{"compound": "Ruddlesden-Popper Sr4Ti3O10", "system": "(001) film clamped to the lattice of LaNiO3, space group Cmce, the ideal Ruddlesden-Popper cell's axes a ≤ b", "method": "PBEsol on r2SCAN+rVV10 geometries", "remark": "not checked against measurements; the Ruddlesden-Popper cell can't hold tilts that may lower it", "site-averaged aa component of the Sr Born effective charge tensor [e]": 2.46, "mean Sr BEC along b [e]": 2.46, "average Born effective charge of Sr along the c axis [e]": 2.67, "site-averaged aa component of the Ti Born effective charge tensor [e]": 7.33, "mean Ti BEC along b [e]": 7.33, "average Born effective charge of Ti along the c axis [e]": 5.88}
{"compound": "Sr5Ti4O13:Zr (Ruddlesden-Popper structure, 2 Zr in place of Ti per 2 f.u.)", "system": "lowest arrangement found, stress-free, space group Cc, the ideal Ruddlesden-Popper cell's axes a ≤ b", "method": "PBEsol on r2SCAN+rVV10 geometries", "remark": "not checked against measurements", "site-averaged aa component of the Sr Born effective charge tensor [e]": 2.45, "mean Sr BEC along b [e]": 2.45, "average Born effective charge of Sr along the c axis [e]": 2.67, "site-averaged aa component of the Ti Born effective charge tensor [e]": 6.86, "mean Ti BEC along b [e]": 6.86, "average Born effective charge of Ti along the c axis [e]": 6.05}
{"compound": "perovskite superlattice with SrTiO3 and SrHfO3 layered parallel to the (001) plane", "system": "alternating 2 and 2 cation layers, stress-free, SG Pmc2₁ (No. 26), pseudocubic a ≤ b", "method": "PBEsol on r2SCAN+rVV10 geometries", "remark": "not checked against measurements", "site-averaged aa component of the Sr Born effective charge tensor [e]": 2.54, "mean Sr BEC along b [e]": 2.54, "average Born effective charge of Sr along the c axis [e]": 2.54, "site-averaged aa component of the Ti Born effective charge tensor [e]": 5.87, "mean Ti BEC along b [e]": 5.87, "average Born effective charge of Ti along the c axis [e]": 5.91}